DFT results

Within r2SCAN+SOC, mobile holes (h⁺) in barium calcium palladium oxide BaCa2PdO5 (space group Immm) (remark: The undoped crystal's own electrons and holes change the coefficient by 10 μV/K or more up to 10²⁰ per cm³ at 300 K, up to 10²¹ at 600 K and up to 10²¹ at 900 K, and the second set's often at heavier doping and lower temperature too. Those values, of which some even have their sign reversed, hang on the overlap, and on giving electrons and holes the same relaxation time. r2SCAN can close a real gap. HSE06 gives these bands a gap of 1.29 eV) is found to have a Seebeck coefficient at 900 K (doping 1e+18 per cm³) of -134 μV/K, a Seebeck coefficient at 900 K (doping 1e+19 per cm³) of -133 μV/K, a Seebeck coefficient at 900 K (doping 1e+20 per cm³) of -128 μV/K and a Seebeck coefficient at 900 K (doping 1e+21 per cm³) of -7 μV/K.

Within r2SCAN, the strontium bismuth indium oxide Sr2BiIn3O8 (space group R3m) is found to have a rms displacement at 298 K (O, c) of 0.103 Å and a rms displacement at 298 K (O, perpendicular to c) of 0.092 Å.

Within r2SCAN+SOC, LaAuTeS (space group R-3m) (remark: The undoped crystal's own electrons and holes change the coefficient by 10 μV/K or more up to 10¹⁹ per cm³ at 300 K, up to 10²⁰ at 600 K and up to 10²⁰ at 900 K, and the second set's often at heavier doping and lower temperature too. Those values, of which some even have their sign reversed, hang on the gap, and on giving electrons and holes the same relaxation time. r2SCAN can close a real gap) is found to have a undoped carriers of each sign (300 K) of 6.3e+18 per cm³, a undoped carriers of each sign (600 K) of 1.6e+19 per cm³ and a undoped carriers of each sign (900 K) of 2.8e+19 per cm³.

Within r2SCAN+SOC, conduction electrons in NH4AsO2 (ammonium metaarsenite) (space group P2_1/c) is found to have a Seebeck coefficient at 900 K (doping 1e+18 per cm³) of -775 μV/K, a Seebeck coefficient at 900 K (doping 1e+19 per cm³) of -576 μV/K, a Seebeck coefficient at 900 K (doping 1e+20 per cm³) of -379 μV/K and a Seebeck coefficient at 900 K (doping 1e+21 per cm³) of -190 μV/K.